At the r2SCAN+SOC level, RhPtPdSn [Pmmm] shows a density of states within about 0.4 eV of the Fermi level of 0.744 states/eV per atom.
At the MGGAC level, Nb6Mo5Rh [C2/m] shows a density of states within about 0.4 eV of the Fermi level of 0.574 states/eV per atom.
At the r2SCAN meta-GGA level, a Mn_{Ir} center in MoIr2Al [P4/mmm] (1 of 16 replaced) shows a density of states within about 0.4 eV of the Fermi level of 0.363 states/eV per atom.
According to HSE06 hybrid DFT, a neutral Fe_{Pt} center in Mn2FePt2Ni7 [Cmmm] (24-site supercell) has a density of states within about 0.4 eV of the Fermi level of 0.206 states/eV per atom, a spin polarisation near the Fermi level of -0.81 %, a net spin moment of the cell of 37.87 μB and a largest spin moment on one atom of 4.048 μB.
According to HSE06 hybrid DFT, a neutral Al-on-Hf antisite in Hf2NbAl [P4/mmm] (32-atom cell) has a density of states within about 0.4 eV of the Fermi level of 0.657 states/eV per atom.
According to DFT (PBEsol), a neutral V_{Cl} center (4-fold site) in Sc4BBrCl4 [C2/m] (30-site supercell) has a density of states within about 0.4 eV of the Fermi level of 0.462 states/eV per atom.
According to mBEEF, a Cd_{Al} center (4-fold site) in La2CuZn4Al3 [P-4m2] (dopant: Cd, 6.67%) has a density of states within about 0.4 eV of the Fermi level of 0.451 states/eV per atom.
According to HSE06 hybrid DFT, a Ga_{Al} center in LaNiAl [P21/c] (1 of 8 replaced) has a density of states within about 0.4 eV of the Fermi level of 0.393 states/eV per atom.